{"formula": "O6 Os1 Sb2", "sg": "P1̄", "xc": "DFT-r2SCAN", "ΔE_f [eV/atom]": -1.3}
{"formula": "B2 Pd3", "sg": "Pmn2₁", "xc": "DFT-r2SCAN", "ΔE_f [eV/atom]": -0.2}
{"formula": "NaCaNb3Te3O18", "sg": "P-3m1", "xc": "DFT-r2SCAN", "ΔE_f [eV/atom]": -2.0}
{"formula": "Sr4ZnO5", "sg": "Pnma", "xc": "DFT-r2SCAN", "ΔE_f [eV/atom]": -2.7}
{"formula": "Al1 Ca3 Dy1 O12 Ti3", "sg": "Pc", "xc": "B3LYP", "ΔE_f [eV/atom]": -3.5}
{"formula": "Ni1 Se4", "sg": "C2/c", "xc": "r2SCAN+rVV10", "ΔE_f [eV/atom]": -0.1}
{"formula": "Ni1 Sc2", "sg": "I4/mmm", "xc": "DFT-r2SCAN", "ΔE_f [eV/atom]": -0.3}
{"formula": "O7 S1 Ti2", "sg": "C2/m", "xc": "r2SCAN+rVV10", "ΔE_f [eV/atom]": -2.6}